Simulation summary

Compound; Case; Theory; Remark; Activation energy of permeation (per atom, from triplet S2 gas) [eV]
an extra S atom in amorphous W2N; mean over cells, without zero-point energy; PBEsol on rescaled r²SCAN geometries; "not checked against measurements; the glass itself settled at a saddle, which makes this unsure; a cell of the glass isn't fully settled; the settled glass's own saddles weren't calculated, which makes the barrier unsure; an unconverged hop may be higher; leaves out a cell with no converged saddle; for H in metallic glasses such barriers are mostly above the measured ones; a learned potential made the glass"; 1.65